compound  symmetry  theory  result
orthorhombic Fe₃W  Immm  r2SCAN  mean Bader charge on tungsten atoms 0.19 e; mean Bader charge on iron atoms -0.06 e
rhombohedral TaInCl₆  R3̄m  r2SCAN+rVV10  mean Bader charge on indium atoms 0.89 e; mean Bader charge on tantalum atoms 2.61 e; mean Bader charge on chlorine atoms -0.58 e
tetragonal CoFeYB₂  I4̄m2  r2SCAN  mean Bader charge on yttrium atoms 1.77 e; mean Bader charge on iron atoms -0.10 e; mean Bader charge on cobalt atoms -0.28 e; mean Bader charge on boron atoms -0.70 e
trigonal Ti₂ULi₆N₆  P3̄1m  r2SCAN  mean Bader charge on lithium atoms 0.85 e; mean Bader charge on uranium atoms 2.26 e; mean Bader charge on titanium atoms 1.93 e; mean Bader charge on nitrogen atoms -1.87 e
monoclinic Bi₃AsTe₂  C2/c  r2SCAN+rVV10  mean Bader charge on bismuth atoms 0.54 e; mean Bader charge on arsenic atoms -0.59 e; mean Bader charge on tellurium atoms -0.51 e
orthorhombic RhNi₁₄Mo  Amm2  r2SCAN  mean Bader charge on molybdenum atoms 0.77 e; mean Bader charge on nickel atoms -0.02 e; mean Bader charge on rhodium atoms -0.47 e
triclinic C₉H₁₄N₄NiS₄  P1̄  r2SCAN+rVV10  mean Bader charge on nickel atoms 0.74 e; mean Bader charge on carbon atoms 0.19 e; mean Bader charge on nitrogen atoms -0.86 e; mean Bader charge on hydrogen atoms 0.07 e; mean Bader charge on sulfur atoms 0.00 e
trigonal Ga₃Au₂  P3̄m1  r2SCAN  mean Bader charge on gold atoms -0.89 e; mean Bader charge on gallium atoms 0.59 e